First-principles data

CsFeF3 (C2/c, #15) / r2SCAN+U / electrons per atom (filled shells, Cs 5p) 6.0 / band centre from the valence band top (filled shells, Cs 5p) -7.48 eV / electrons per atom (filled shells, Fe 3d) 6.1 / band centre from the valence band top (filled shells, Fe 3d) -3.38 eV / electrons per atom (filled shells, F 2p) 5.8 / band centre from the valence band top (filled shells, F 2p) -4.63 eV